| crystal | system | method | remark | result |
|---|---|---|---|---|
| amorphous Al2O3 with 7.2 OH groups/nm² | surface Al atom (bonded to 5 O, and to N of the adsorbate; 1.9 Å below the adsorbate-free surface's top heavy atom) beside intact adsorbed tBuNH2, surface concentration Γ = 0.90 nm⁻² | PBEsol ΔSCF on r2SCAN+rVV10 geometries | one small patch, and a learned potential made the glass; the surface is metastable, as it has a lower form | aluminum 2p3/2 core-electron binding energy shift (ΔCEBE) from the same level in the substrate 0.60 eV |
| clean (110)-oriented NiAl surface | Al atom (bonded to 3 Cl, and to Ni of the surface) of intact adsorbed AlCl3, surface concentration Γ = 1.08 nm⁻² | PBEsol ΔSCF on r2SCAN+rVV10 geometries | not checked against measurements | ΔBE(Al 2p3/2) vs. Al bonded to 3 Cl in gas-phase AlCl3, after adding the work function Φ of the adsorbate-free surface -3.78 eV |
| p(2×1)-O/Mo(110) (0.5 ML, threefold hollow) | Al atom (in CH3AlCl; bonded to C and Cl, and to 2 O of the surface) of reacted AlMe2Cl (split into CH3AlCl (on Mo and O) and CH3 (on Mo)), surface concentration Γ = 0.89 nm⁻² | r2SCAN ΔSCF on r2SCAN+rVV10 geometries | not checked against measurements; other products may be lower | Al 2p3/2 XPS chemical shift vs. gas-phase Al(CH3)2Cl (its Al bonded to 2 C and Cl), corrected by adding the work function of the surface without the adsorbate -1.06 eV; initial-state part of the Al 2p3/2 shift (relative to Al bonded to 2 C and Cl in gaseous AlMe2Cl, after adding the adsorbate-free surface's work function) 1.10 eV; final-state (screening) part of the Al 2p3/2 shift (relative to Al bonded to 2 C and Cl in gaseous AlMe2Cl, after adding the adsorbate-free surface's work function) -2.16 eV |
| clean (110)-oriented RuAl surface | surface Al atom (bonded to 6 Ru and 4 Al, and to Al of the adsorbate; 0.1 Å below the adsorbate-free surface's top heavy atom) beside intact adsorbed AlEt3, surface concentration Γ = 1.00 nm⁻² | RPBE ΔSCF on r2SCAN+rVV10 geometries | its lab check passed, but had no case like this | aluminum 2p3/2 core-electron binding energy shift (ΔCEBE) from the same level in the substrate 0.13 eV |